Compound; Symmetry; Case; Functional; Remark; Result; observed
K2PbSnBr6; P4/mmm; at 0.5 GPa; DFT-PBE; -; cell volume per atom 41 Å^3/atom; -
cesium lanthanum telluride (CsLaTe2); #166; -; DFT-PBEsol; -; "m_h* (harmonic average over directions) 0.463 m_e; Hill-averaged shear modulus G_H 14.38 GPa; Young's modulus (Voigt–Reuss–Hill average) 36.54 GPa; stiffness matrix element C11 45.84 GPa; stiffness matrix element C12 13.93 GPa"; -
CSSiZn; #156; cell parameters taken from CdSiCS; RPBE; -; average electron effective mass 0.14 m_e; -
MgCdZnO3; Imm2; -1.5% uniaxial strain along [100]; DFT-PBE; doubtful; "average ε_∞ 5.082; n_avg (long-wavelength limit, mean over directions) 2.254"; -
zirconium sulfide (ZrS2); -; 2D form; DFT-PBEsol; -; average in-plane Young's modulus of the sheet 76.01 N/m; -
barium titanium lead oxide (Ba2TiPbO6); #123; -; SCAN; -; average electron effective mass 0.29 m_e; -
C2SiSn3; #156; -; DFT (LDA); -; near-Fermi-level density of states (DOS, window half-width ≈ 0.2 eV) 0.295 states/eV per atom; -
TiTa2Co9 intermetallic; #123; -; PET-OMat-S (machine-learned potential); -; "stiffness matrix element C44 160.8 GPa; Hill-averaged Poisson ratio 0.282; longitudinal wave velocity of the polycrystalline aggregate 5.754 km s⁻¹; polycrystalline transverse sound velocity 3.170 km s⁻¹; θ_D from elastic constants 461.7 K"; -
CMoSiTa; #160; -; PET-MAD-S 1.6 (machine-learned potential); -; bulk modulus B 210 GPa; -
B1 OZn; -; ε_biax = -0.8% in the (001) plane; GLLB-SC; -; average electron effective mass 0.23 m_e; unstrained OZn (wurtzite, P63mc): electron mass = 0.27 m_e
tungsten molybdenum sulfide (WMoS4); -; 2D form, uniaxial strain of +3% in the sheet plane, transverse to the shortest primitive vector; DFT-PBE; -; calculated energy band gap 1.6 eV; -
gallium aluminum oxide (Ga3AlO6); #8; +1.6% uniaxial deformation along [010]; GFN1-xTB (tight binding); -; cell volume per atom 11 Å^3/atom; -